{"formula": "HfTiN₂", "sg": "#141", "xc": "PBE", "crystallographic density D_x [g/cc]": 9.79, "formation energy with respect to competing phases [meV per atom]": 24, "cohesive energy [eV per atom]": 7.23, "DOS at the Fermi level [per eV per atom]": 0.40}
{"formula": "ScFe₂Ir₅", "sg": "#139", "xc": "r²SCAN", "crystallographic density D_x [g/cc]": 16.36, "formation energy with respect to competing phases [meV per atom]": 35, "cohesive energy [eV per atom]": 6.52, "DOS at the Fermi level [per eV per atom]": 0.62}
{"formula": "MgAuIn", "sg": "#62", "xc": "r²SCAN", "crystallographic density D_x [g/cc]": 9.02, "formation energy with respect to competing phases [meV per atom]": 57, "cohesive energy [eV per atom]": 2.92, "DOS at the Fermi level [per eV per atom]": 0.30}
{"formula": "Na₅HfAs₃", "sg": "#14", "xc": "r²SCAN", "crystallographic density D_x [g/cc]": 3.94, "formation energy with respect to competing phases [meV per atom]": -15, "cohesive energy [eV per atom]": 3.01}
{"formula": "MgPd₂Hg", "sg": "#123", "xc": "r²SCAN", "crystallographic density D_x [g/cc]": 10.97, "formation energy with respect to competing phases [meV per atom]": 45, "cohesive energy [eV per atom]": 3.07, "DOS at the Fermi level [per eV per atom]": 0.24}
{"formula": "BeW₂O₇", "sg": "#34", "xc": "PBE", "crystallographic density D_x [g/cc]": 6.04, "formation energy with respect to competing phases [meV per atom]": 82, "cohesive energy [eV per atom]": 6.44}
{"formula": "Tl₂SiSe₃", "sg": "#2", "experiment": "density = 6.49 g/cm³ (triclinic, X-ray density)", "xc": "r²SCAN+rVV10", "crystallographic density D_x [g/cc]": 6.53, "formation energy with respect to competing phases [meV per atom]": -7, "cohesive energy [eV per atom]": 3.49}
{"formula": "Sn(SO₄)Br₂", "sg": "#2", "xc": "r²SCAN+rVV10", "crystallographic density D_x [g/cc]": 3.71, "cohesive energy [eV per atom]": 3.88}